Calculations on an atomically thin sheet of monoclinic TlCaI₃ (No. 11) (2-layer) with r2SCAN+rVV10 yield a hole effective mass (harmonic mean over directions) of 1.351 mₑ.

Calculations on a neutral Te-on-Se antisite in Y8BiTe4Se3 (R-3m) (32-atom cell) with GGA-PBEsol yield a density of states N(E) averaged over approximately E_F ± 0.4 eV of 0.456 states/eV per atom.